At the optB88-vdW//rev-vdW-DF2 level, SiH$_3$ on Rh(211) with 1.7 hfac nm⁻² preadsorbed (1.78 nm² cell, hfac: hexafluoroacetylacetonate) (remark: the same calculation in rev-vdW-DF2 missed its lab check on clean surfaces; an adsorbed state may be short-lived; a bond is so stretched that an adsorbate may be little more than its pieces; the layer has a lower arrangement that the search missed; the search may have missed a lower arrangement of the layer; the clean surface's cell may differ in width) shows an E$_{ads}$ − E$_{ads}$(clean surface), positive if weaker of 0.03 eV.